First-principles data

Within r²SCAN, GdV₂O₄ [Pnma] is found to have a magnetic moment per atom of 0.00 μB per atom.
LiN₂ [P6₃/mmc] was studied in rev-vdW-DF2, where its magnetic moment per atom equals 0.00 μB per atom.
BaCaMgBi2 [Cmc21] was studied in r2SCAN+rVV10, where its magnetic moment per atom equals 0.00 μB per atom.
Within HSE, rhombohedral PbNb2O6 [R3m] is found to have a magnetic moment per atom of 0.00 μB per atom.
Within r²SCAN, strontium germanate [P2₁/c] is found to have a magnetic moment per atom of 0.00 μB per atom.
Within r2SCAN+rVV10, InSbS3 [Pnma] is found to have a magnetic moment per atom of 0.00 μB per atom.
Within r²SCAN, Sc3Zr5N8 [R-3m] is found to have a magnetic moment per atom of 0.00 μB per atom.
Within r2SCAN+U, Cu₂MgSiO₅ [C2/m] is found to have a magnetic moment per atom of 0.00 μB per atom.
La₃GaO₆ [Cmc2₁] was studied in r2SCAN+rVV10, where its magnetic moment per atom equals 0.00 μB per atom.
Within r²SCAN, α-pentalithium aluminate is found to have a magnetic moment per atom of 0.00 μB per atom.
YScSiO5 [C2/c] was studied in r²SCAN, where its magnetic moment per atom equals 0.00 μB per atom.
Within r²SCAN, HoWB4 [Pbam] (remark: 4f moments left out) is found to have a magnetic moment per atom of 0.00 μB per atom.
Within r²SCAN, In₂Ga₄O₉ [P-3c1] is found to have a magnetic moment per atom of 0.00 μB per atom.
TiMoN2 [Pmmn] was studied in r2SCANh, where its magnetic moment per atom equals 0.00 μB per atom.
Within r2SCAN+D4, As₂Se [P-3m1] is found to have a magnetic moment per atom of 0.00 μB per atom.
Within HSE, Rb2HgSnTe4 [I-42m] is found to have a magnetic moment per atom of 0.00 μB per atom.
LuCuAs2 [P4/nmm] was studied in r²SCAN, where its magnetic moment per atom equals 0.00 μB per atom.
Within r2SCAN+rVV10, Ag₂CuAsS₄ [Pc] is found to have a magnetic moment per atom of 0.00 μB per atom.
TaV₃ [Fm-3m] was studied in r²SCAN, where its magnetic moment per atom equals 0.00 μB per atom.
Within r²SCAN, Dy₅Se₇ [C2/m] (remark: 4f moments left out) is found to have a magnetic moment per atom of 0.00 μB per atom.
Ba₃Y₄O₉ [R32] was studied in r2SCAN0, where its magnetic moment per atom equals 0.00 μB per atom.
Within r²SCAN, Ca₂NiPd₂ [Immm] is found to have a magnetic moment per atom of 0.00 μB per atom.
MnFe₃O₅ [Cmcm] was studied in r2SCAN+U (remark: the magnetic order is undecided), where its magnetic moment per atom equals 0.00 μB per atom.
Within r2SCAN+U, NdCu₃Ga₄O₁₂ [Im-3] (remark: 4f moments left out) is found to have a magnetic moment per atom of 0.00 μB per atom.
HoCrO₄Br [P-1] was studied in r2SCAN+U (remark: 4f moments left out), where its magnetic moment per atom equals 0.00 μB per atom.
Within r²SCAN, Os₂Al₃ [I4/mmm] is found to have a magnetic moment per atom of 0.00 μB per atom.
Within r2SCAN+rVV10, Ba₄Sn₂Bi₅ [I4/mmm] is found to have a magnetic moment per atom of 0.00 μB per atom.
RbHf2Se6 [Immm] was studied in r2SCAN+rVV10, where its magnetic moment per atom equals 0.00 μB per atom.
Within r²SCAN, MgTi₄N₅ [I4/m] is found to have a magnetic moment per atom of 0.00 μB per atom.
Within r²SCAN, ZrTaC₂ [P4/mmm] is found to have a magnetic moment per atom of 0.00 μB per atom.
Within r²SCAN, BaGa(BO₃)F₂ [P-62c] is found to have a magnetic moment per atom of 0.00 μB per atom.
Within r2SCAN+rVV10, CsHgScTe₃ [Cmcm] is found to have a magnetic moment per atom of 0.00 μB per atom.